Q: What does r2SCAN meta-GGA give for a (130)-oriented orthorhombic Nb3GeC surface [#63]?
A: The surface energy per unit area is 1.77 J m-2.

Task: estimate the r2SCAN meta-GGA result for orthorhombic Ba2GaBi intermetallic [#38].
Answer: magnetic moment 0.00 Bohr magnetons per atom